Calculated properties

crystal; symmetry; system; method; remark; result
reaction GaF2(g) + e⁻ → GaF⁺(g) + F⁻(g) + e⁻; -; -; ωB97M-V//ωB97X-D3(BJ); not checked against measurements; thermodynamic threshold energy at 0 K 10.10 eV
aqueous-phase Si–N bond scission by F⁻/NH4⁺ in the SiN_x model cluster SiF3-N(SiH3)2; -; 3 additional explicit water molecules, 1 M preassociated etchant, associative pathway; ωB97M-V/C-PCM//B3LYP-D4; "this method missed its lab check; the change with temperature is unreliable; ωB97M-V's Si-N barriers are far below those from measured etch rates"; log10 of the Eyring rate constant per bond (s⁻¹) at 80 °C and 1 M preassociated etchant 6.1
aqueous cleavage of the Si-Si bond of Si(AsH2)(SiH3)(OH)-SiH3 (a cluster model of silicon with arsenic) by OH⁻; -; with 3 extra explicit water molecules and 1 M etchant, via an associative route; LC-ωPBE-D3(BJ)/SMD//B3LYP-D4; this method missed its lab check; Gibbs energy ΔG of the post-reactive complex relative to the reactants at infinite separation (25 °C) -87.3 kJ/mol
amorphous InGaZnO4 of low density (5.53 g/cm³); -; "O atom (of a hydroxyl; neighbours Zn at 1.96 Å (which has 5 O), In at 2.14 Å (5 O); H at 0.987 Å; 0.99 Å from the defect) at interstitial H (charge -1; as a hydroxyl; nearest metals Zn at 2.3 Å, In at 2.6 Å, Zn at 2.9 Å, In at 2.9 Å and Ga at 2.9 Å)"; LAK on r²SCAN geometries; "such values missed their lab check; a learned potential made the glass; metals trap two of the electrons, and in HSE06 such forms are almost never as stable as charge +1"; "C_Q (e²qQ/h) of ¹⁷O -5.43 MHz; quadrupolar asymmetry parameter ηQ 0.66"
a-In-Zn-O (cation ratio In:Zn = 1:3); -; Zn atom (bonded to 5 O at 1.95 to 2.39 Å), melt-quench model no. 1, without defects; LAK on r²SCAN geometries; "such values missed their lab check; a learned potential made the glass"; ⁶⁷Zn NMR quadrupolar coupling parameter C_Q -15.8 MHz
the gas-phase reaction HfI4 → HfI3 + I; -; -; a collision-limit estimate on PBE0-D3(BJ) with Lindemann falloff; not checked against measurements; common logarithm of an upper bound to k in s⁻¹ at 300 °C, N2 bath gas at 100 Pa -15.4
amorphous SrTiO3; -; reaction Ti-O + H2O → Ti-OH + H-O of one molecule with one Ti-O bond, at one 1.87 Å bond picked as typical, with the attacked Ti bonded to 4 O, and the leaving O to 2 Ti and 2 Sr at angles of 89°, 91° and 136° to the bond; rev-vdW-DF2 on r²SCAN+rVV10 geometries; "the same calculation in r2SCAN+rVV10 missed its lab check on reaction energies; a learned potential made the glass; other bonds change too; the search is unsure in glasses with a metal"; ΔE_rxn (vs. free molecule + empty glass, negative = favourable) -0.15 eV
[Fe(C2H5O7P2)(OH)(H2O)3]⁻ in aqueous solution; -; "octahedral, sextet, ligand bound by 2 phosphoryl O, protonated at alcohol O and phosphoryl O; ligand, in any protonation state: 1-hydroxyethane-1,1-diphosphonate"; ωB97M-V/SMD//B3LYP-D4 with no outer waters; -; "Fe partial atomic charge (IAO) 1.89 e; intrinsic atomic orbital charge on the 1-hydroxyethane-1,1-diphosphonate ligand -2.44 e; mean net charge per inner-sphere water molecule in the intrinsic atomic orbital basis 0.07 e; hydroxide ligand IAO charge -0.64 e; highest IAO charge on any H atom 0.436 e; Nα − Nβ on Fe 4.30"
quartz (SiO2); P3221; sulfur–phosphorus complex (S_O–P_Si), charge -1, C1 symmetry, local vibrational mode: the highest of 2 found about its light atoms, mostly of atoms other than the defect's P, in a phonon gap; PBEsol at r²SCAN's lattice; "its lab check passed, but had no case like this; further local modes may be missing"; vibrational frequency in the harmonic approximation 949 cm-1
Ir(111), with a quarter layer of O in fcc hollows (2×2); -; "surface Ir atom (bonded to 9 Ir, and to O of the adsorbate; 1.2 Å below the adsorbate-free surface's top heavy atom; one of 2 alike) beside reacted O3 (split into O2 (on Ir) and O (on Ir)), coverage 0.98 per nm²"; r²SCAN on r²SCAN+rVV10 geometries; other products may be lower; "net Bader charge of the iridium atom in the ground state 0.21 e; final-state partial charge on Ir from Bader analysis, including the charge of the core hole 0.04 e; initial-state Ir 4f7/2 CLS range over like atoms (max − min) 0.11 eV"
bare Mo(110); -; "surface Mo atom (bonded to 10 Mo, and to O of the adsorbate; level with the adsorbate-free surface's top heavy atom; one of 2 alike) beside reacted N2O (split into N2 (on Mo) and O (on Mo)), coverage 0.89 per nm²"; RPBE ΔSCF on r²SCAN+rVV10 geometries; other products may be lower; "binding energy of the Mo 3d5/2 photoemission line (zero at the Fermi level, calibrated using one measured line) 227.81 eV; ΔEB(Mo 3d5/2) relative to the substrate line -0.08 eV"
C; Fd-3m; [111] tensile deformation with full transverse and shear relaxation; r2SCAN meta-GGA; -; "relative change in volume ΔV/V0 under 1% tensile strain 0.9 %; relative change in volume ΔV/V0 under 2.5% tensile strain 2.3 %; relative change in volume ΔV/V0 under 5% tensile strain 4.6 %; relative change in volume ΔV/V0 under 7.5% tensile strain 6.9 %; relative change in volume ΔV/V0 under 10% tensile strain 9.2 %; relative change in volume ΔV/V0 under 12.5% tensile strain 11.4 %"